{"compound": "monoclinic Na2EuIO6", "space_group": "P21/c, no. 14", "method": "r2SCAN", "calculated band gap [eV]": 0.43}
{"compound": "tetragonal PrCu4Al8", "space_group": "I4/mmm, no. 139", "method": "r2SCAN", "imaginary part of the dielectric constant due to interband transitions at 3 eV": 21, "imaginary part of the dielectric constant due to interband transitions at 5 eV": 6.9}